Simulation summary

Cl on an outer site of N in free-standing monolayer MoSi2N4 by dielectric-dependent range-separated hybrid r2SCAN (remark: such values missed their lab check) -> E(0/1-) - E_VBM 2.00 eV, E_CBM - E(0/1-) 0.85 eV, position of the 0/-1 defect transition level relative to E_vac -4.03 eV